| Formula | Space group | Functional | Average nearest-neighbor distance for chlorine atoms [Å] |
|---|---|---|---|
| Cs<sub>2</sub>WOBr<sub>3</sub>Cl<sub>2</sub> | Fmm2 | r²SCAN | 2.391 |
| Tl<sub>2</sub>VCl<sub>3</sub>F<sub>3</sub> | Fmm2 | r²SCAN | 2.365 |